optPBE-vdW run on NbSn2S6 (C2/m), lead dopant on a tin site (Pb_{Sn}), 1 in every 12 substituted (remark: doubtful: the cells may differ in a second way, such as a distortion that only some of them made, so their differences needn't come from the stated change) finished: density of states within about 0.4 eV of the Fermi level = 0.259 states/eV per atom
HSE run on Mg2HfIn (P4/mmm), germanium dopant on an indium site (Ge_{In}), 1 in every 8 substituted finished: substitution energy = -0.31 eV